DFT results

When La(CN2)Cl (P2_1/m, monoclinic) (600 K) is calculated with r2SCAN, the phononic part of the thermal conductivity for heat flow along the crystallographic a axis is 2.3 W/m·K, the κL,b is 2.1 W/m·K and the phonon thermal conductivity parallel to c is 1.4 W/m·K.

When La2Ta2O7F2 (C2/m, monoclinic) (600 K) is calculated with r2SCAN, the phononic part of the thermal conductivity for heat flow along the crystallographic a axis is 2.3 W/m·K, the κL,b is 5.0 W/m·K and the phonon thermal conductivity parallel to c is 2.4 W/m·K.

When SrAl2Sb2O7 (R32, rhombohedral) (600 K) is calculated with r2SCAN, the phononic part of the thermal conductivity for heat flow along the crystallographic a axis is 2.2 W/m·K, the κL,b is 2.2 W/m·K and the phonon thermal conductivity parallel to c is 1.7 W/m·K.

When Ca3Mn2Si4O14 (C2/c) (at 300 K) is calculated with r2SCAN+U, the lattice thermal conductivity κL is 2.0 W/m·K, the isotopically pure lattice thermal conductivity is 2.0 W/m·K, the lattice thermal conductivity at a crystallite size of 100 nm is 1.8 W/m·K, the phononic thermal diffusivity is 0.83 mm²/s, the heat capacity at constant volume (Cv) is 2.39 MJ/(m³ K) and the specific-heat-weighted anharmonic phonon linewidth in percent of frequency is 2.8.